When a (010)-oriented surface of ordered In0.6Ga0.4As0.2Sb0.8 [Cm] (thickness t = 4.4 Å) is calculated with PBEsol, the surface energy is 0.4 J m⁻².
When MgCd4O5 [I-4] is calculated with mTASK, the m_e* is 0.24 m₀.